1. Si₃Ge₄ (C2/m), at p = 1 GPa: SCAN (remark: doubtful) CBM effective mass 0.26 m_e
2. HfAc₂N₂S₂ (I4/mmm): r2SCAN meta-GGA CBM effective mass 0.41 m_e
3. Se₂S (P2₁): DFT-LDA CBM effective mass 0.42 m_e
4. Al₇As₄Sb₃ (R3): DFT (PBEsol) CBM effective mass 0.32 m_e
5. In3Al2Ga2Sb2As5 (Cm): AK13 CBM effective mass 0.08 m_e
6. Sn₂CaBaO₆ (P4/mmm): r2SCAN meta-GGA CBM effective mass 0.22 m_e
7. Al₅InAsSb₅ (P3m1): OFR2 CBM effective mass 0.10 m_e
8. Cd₂GeSiP₄ (I4̄): r2SCAN meta-GGA CBM effective mass 0.26 m_e
9. MgSnZn4O6 (P3): r2SCAN meta-GGA CBM effective mass 0.45 m_e
10. RbKCu2C4 (P-4m2): r2SCAN meta-GGA CBM effective mass 0.42 m_e
11. NbCrSr₂O₆ (C2/m), moments aligned ferromagnetically: r2SCAN meta-GGA CBM effective mass 0.61 m_e
12. Ga₂In₄Se₅S (P3m1), uniaxial [11̄00] strain of +2.4%: HSE06+D3 CBM effective mass 0.15 m_e
13. ZnGaInO₄ (R3m), under biaxial strain of +1.5% in the (101̄0) plane, other dimensions fixed: mBJ CBM effective mass 0.32 m_e [expt.: unstrained ZnGaInO4 (amorphous): electron mass 0.34 m_e]
14. ordered Ga₀.₂Al₀.₈P (I4̄m2): DFT (PBEsol) (remark: doubtful) CBM effective mass 0.33 m_e
15. In₂PbO₄ (Fd3̄m): r2SCAN meta-GGA CBM effective mass 1.24 m_e
16. CSe₂ (P4₂/mnm), at p = 3 GPa: SOGGA CBM effective mass 0.62 m_e
17. Cs2Mg2KTlTe4 (Cm), +3% shear strain between [100] and [010]: N12 CBM effective mass 0.39 m_e
18. LiHg2InSe2S2 (P-4), +2% biaxial strain in the (001) plane: DFT (PBEsol) CBM effective mass 0.09 m_e
19. CdTe (P4₂/mnm): HSE06 hybrid DFT CBM effective mass 0.11 m_e [expt.: CdTe (zincblende, F-43m): electron mass 0.11 m_e (300 K)]
20. KN₃ (R3̄m): rSCAN CBM effective mass 1.04 m_e
21. Pb₂CaO₅ (P1̄): DFT (PBEsol) CBM effective mass 0.32 m_e
22. C₃H₉Br₂ISe (C2/c): BEEF-vdW (remark: doubtful) CBM effective mass 3.81 m_e
23. YKCs₂Br₆ (Fm3̄m), under biaxial strain of +3.6% in the (001) plane, other dimensions fixed: r2SCAN-L (remark: doubtful: the result may have an error that comes from the set-up or the analysis) CBM effective mass 0.97 m_e
24. LuSiO (R3̄m), +3.38% shear deformation between [112̄0] and [11̄00]: DFT (PBEsol) CBM effective mass 0.27 m_e
25. anti-La2O3-type Mg₃N₂, under biaxial strain of +3% in the (112̄0) plane, other dimensions fixed: BLYP CBM effective mass 0.15 m_e
26. C₂₂H₈NiO₆S₁₂ (P2₁/c), at p = 1.5 GPa: DFT-LDA (remark: doubtful: the cell isn't fully relaxed) CBM effective mass 2.27 m_e
27. TiZrHf₂O₈ (Pm), uniaxial [001] strain of +2%: r2SCAN meta-GGA CBM effective mass 1.46 m_e
28. Zn₅S₂SeTe₂ (Cm): r2SCAN meta-GGA CBM effective mass 0.15 m_e
29. Cu₂CaSe₂ (P3̄m1): PBEsol+D3(BJ) CBM effective mass 0.12 m_e
30. Tl₂H₄AsPO₈ (C2): r2SCAN meta-GGA CBM effective mass 1.44 m_e
31. Ag₂SrTe₂ (I4/mmm): r2SCAN+D3(BJ) CBM effective mass 0.23 m_e
32. ordered Rb₀.₅K₀.₅C (Cc): DFT (PBEsol) CBM effective mass 1.54 m_e